First-principles data

We ran rev-vdW-DF2 on the band of the rock of CH3 bonded to Si (mixed with the antisymmetric Si-C stretch of CH3 bonded to Si; the 3rd highest in wavenumber of 3 such; one mode per cell) at the reacting site after the step O-H* + SiMe3Cl → O-SiMe2Cl* + CH4 on a-SiO2 terminated by OH at an areal density of 4.1 nm⁻² (1.5 nm² cell) (remark: not checked against measurements; one small patch, and a learned potential made the glass; the product may have lower forms) and found that its infrared band strength per cell for out-of-plane polarisation is 0.0 km/mol.

We ran PBEsol on the band of the wag of CH2 bonded to C and N (3 modes per cell) at the reacting site after the step Si-H* + Hf(NEtMe)4 → Si-Hf(NEtMe)3* + HNEtMe on Si(111) slab with a single H atom adsorbed on every top-layer atom (1.2 nm² cell) (remark: not checked against measurements; the product may have lower forms; rough, from few k-points) and found that its per-cell infrared absorption intensity summed over x and y in the surface plane is 69 km/mol.